First-principles data

Task: estimate the DFT (r2SCAN) result for the (20-21) surface of ZrIrBe (P-62m).
Answer: surface energy γ 2.37 J m-2

Task: estimate the DFT (r2SCAN) result for hexagonal Hf2TiAlB4 (P6_3/mmc).
Answer: formation enthalpy -0.89 eV/atom

Task: estimate the DFT (r2SCAN) result for orthorhombic YZr4N6 (Cmcm).
Answer: total magnetic moment per atom 0.00 μB/atom

Task: estimate the DFT (r2SCAN) result for monoclinic LiGaGe3P4 (P2_1/m).
Answer: average volume per atom 21.5 Å^3/atom

Q: What does DFT (r2SCAN) give for orthorhombic ordered ScSe0.25S0.75 (Cmmm)?
A: The average volume per atom is 18.4 Å^3/atom.

Q: What does the study of doping limits (r2SCAN, against HSE06's band edges) give for monoclinic AgAuInGaO4 (P2/c)?
A: The n-type dopability limit below the conduction-band minimum (CBM) is -0.08 eV and the p-type dopability limit above the valence band edge is -0.91 eV.

Task: estimate the DFT (r2SCAN) result for orthorhombic BaNb2O4 (Cmm2).
Answer: bulk elastic modulus 154 GPa

Task: estimate the DFT (r2SCAN) result for tetragonal FePt8 (I4/mmm).
Answer: formation enthalpy -0.17 eV/atom

In experiments on BiTeI (P3m1), the optical gap is 0.45 eV (295 K, indirect edge, includes participating phonon energy, absorption edge).
Task: estimate the hybrid DFT (HSE06) result for BiTeI (P3m1).
Answer: theoretical bandgap 1.72 eV

Task: estimate the DFT (r2SCAN) result for orthorhombic ordered Mg0.5Zn0.5O (Pna2_1).
Answer: shear modulus 46 GPa and Young's modulus 124 GPa

Task: estimate the DFT (r2SCAN) result for the (101) facet of tetragonal Mg3Cu2 (P4_2/mnm).
Answer: surface energy γ 0.98 J m-2

Task: estimate the DFT (r2SCAN) result for the (11-1) facet of monoclinic Na2Zn3O2Se2 (C2/c).
Answer: surface energy γ 0.48 J m-2